La2Ga6Al (space group P-3m1), interstitial Cl by r2SCAN (remark: with the framework broken) => single-atom chlorine binding energy in the host -0.40 eV
YSi3 (yttrium silicide) (space group I4/mmm), Cl interstitial by r2SCAN (remark: with the framework broken) => single-atom chlorine binding energy in the host -0.15 eV